Experimentally, SiO2 (amorphous) has an ionisation energy of 9.4 eV. DFT-PBEsol gives the (001) surface of α-cristobalite SiO2 (P41212) (5.2 Å film) an IP of 7.93 eV.

DFT-PBEsol gives CoFe(001) (P2/c) (5.7 Å film) a net magnetic moment μ of 2.24 μ_B/atom.

Experiment gives bulk SnTe (Fm-3m) a band gap of 0.3 eV (0 K). DFT (LDA) predicts that rock-salt SnTe(110) (13.6 Å film) has a calculated minimum vertical band gap of 0.457 eV.

DFT-PBE gives a Pb dopant on an Al site (PbAl) in GaAl<sub>2</sub>As<sub>3</sub> (C2/m) (1 in 10) an electronic DOS in a window of about ±0.4 eV centered on the Fermi energy of 0.420 states/eV per atom.

DFT-PBE gives a neutral missing Mg atom (VMg) in MgFeF<sub>4</sub> (Cmmm) (24-atom cell) a total spin magnetic moment of the cell of 18 Bohr magnetons and a largest local magnetic moment (spin contribution) of 3.985 Bohr magnetons.

DFT-PBE gives ordered CdS<sub>0.25</sub>Se<sub>0.75</sub> (R3m) a calculated maximum bandgap in the neighbourhood of the Fermi energy of 0.608 eV and a calculated E<sub>LUMO</sub> − E<sub>HOMO</sub> of 0.608 eV.

DFT-r2SCAN gives Cd4Te3Se (P63mc) (remark: doubtful: it includes the strain energy of another functional's geometry) an energy of mixing ΔE<sub>mix</sub> (reference states: CdTe and CdSe, both in space group P63mc) of 7.036 meV/atom.

DFT (LDA) predicts that a freestanding sheet of GeBi<sub>2</sub>Te<sub>4</sub> (R-3m) (1 layer) has an energy of cleavage of 0.36 J/m².

optB88-vdW gives NiCu(11-20) (P-6m2) (7.4 Å film) (remark: doubtful) a net magnetic moment μ of 0.17 μ_B/atom.

DFT-PBE gives Ca<sub>2</sub>PtZn(010) (Amm2) (8.5 Å film) an electronic DOS in a window of about ±0.2 eV centered on the Fermi energy of 0.534 states/eV per atom.

DFT (LDA) predicts that ordered In<sub>0.75</sub>Al<sub>0.25</sub>As<sub>0.5</sub>P<sub>0.25</sub>Sb<sub>0.25</sub> (Amm2) has a volume per atom of 27.2 A^3/atom.

DFT-PBE gives the (110) surface of RuFe2Ni (P4/mmm) (8.4 Å film) (remark: doubtful: it includes the strain energy of another functional's geometry) an E<sub>surf</sub> of 2.12 J/m².

DFT-PBEsol predicts that a neutral missing Si atom (VSi) in TiSi (Cmmm) (32-atom cell) has an average nearest-neighbor outward relaxation at the defect site of -0.015 Å and a max. displacement of host atoms of 0.059 Å.

SevenNet-0 (machine-learned potential) predicts that a Te dopant on a Sb site (TeSb) in ordered In<sub>0.5</sub>Al<sub>0.5</sub>Sb (I-42d) (1 in 16) has a substitution energy E<sub>sub</sub> of -0.38 eV.

DFT-PBEsol gives BaSrNF (R3m) (remark: doubtful) a direction-averaged hole mass m<sub>h</sub> (harmonic mean) of 3.772 mₑ.

WC predicts that ordered Mg<sub>0.5</sub>Zn<sub>0.5</sub>O(11-20) (R3m) (4.9 Å film) has an IP of 5.55 eV.